Calculated properties

compound, symmetry, method, hole mass 5° off [10−1] [m_e], b-axis hole effective mass [m_e], hole mass 5° off [101] [m_e]
LiCa2Fe2N3, C2/c, r2SCAN, 0.42, 2.3, 5.4